Within r²SCAN on HSE06 geometries, a Pd-on-Ga substitution in cubic gallium arsenide (charge -1, spin 1, about C3v symmetry, nucleus: As with 3 Ga at 2.41 Å and 1 Pd at 2.46 Å, 2.46 Å from the atom with the most spin) (remark: the ground state is unsure; sensitive to the k-mesh; rough, as it's sensitive to the k-mesh; the isotropic part lacks core polarization; in a test radical the isotropic part was over 25% off the all-electron value) is found to have an isotropic ⁷⁵As hyperfine coupling a of -12.9 MHz and an axial ⁷⁵As hyperfine coupling b (A∥ = a + 2b) of -2.75 MHz.